Simulation summary

When Hf3Cu2Zn (space group P4/mmm) is calculated with DFT (r2SCAN), the density of states within about 0.2 eV of the Fermi level is 0.632 states/eV per atom, the spin polarisation near the Fermi level is -14.22 % and the largest spin moment on one atom is 0.464 μB.